Compound; System; Functional; Remark; ⁷¹Ga QCC magnitude (C_Q), avg. of 7 sites where the metal is Ga [MHz]; ⁷¹Ga nuclear quadrupole coupling constant C_Q (smallest absolute value, 7 sites with Ga in that position) [MHz]; Greatest absolute value of e²qQ/h (C_Q) for ⁷¹Ga among 7 such sites occupied by gallium [MHz]; 1σ scatter in the magnitude of C_Q(⁷¹Ga) over 7 sites occupied by Ga [MHz]; Mean magnitude of the ⁷¹Ga quadrupole coupling constant C_Q over the 4 sites bonded to 3 O and 1 H [MHz]; Mean magnitude of the ⁷¹Ga quadrupole coupling constant C_Q over the 3 sites bonded to 4 O and 1 H [MHz]
amorphous Ga-Zn mixed oxide with a molar Ga-to-Zn ratio of 2:1; nearest metal to an H on metal at an O vacancy holding two H (charge +2); HSE06 on r2SCAN geometries; "such values missed their lab check; a learned potential made the glass; most sites include a lasting rearrangement of the glass"; 18.4; 10.1; 26.0; 6.7; 19.9; 16.4